Simulation summary

Compound, System, Theory, Remark, "log10 of the site-normalized net reaction rate in s⁻¹ at 150 °C, with competing channels neglected", "log10 of the site-normalized net reaction rate in s⁻¹ at 250 °C, with competing channels neglected", "log10 of the site-normalized net reaction rate in s⁻¹ at 350 °C, with competing channels neglected"
clean TiN(100), "reaction [C5H7O2]* + RuCp2 → C5H5* + [C5H7O2]Ru(C5H5)* (RuCp2 = bis(cyclopentadienyl)ruthenium) at a full inhibitor layer of acetylacetone (enol) (bound by Hacac → C5H7O2* + ½ H2; 3.4 per nm²), surface cell area 1.78 nm², p = 10 Pa", transition-state theory on optB88-vdW//r2SCAN+rVV10, "not checked against measurements; from a constrained structure, not a true saddle; the final products' energy is unknown; with estimated vibrations", -63.9, -51.6, -43.2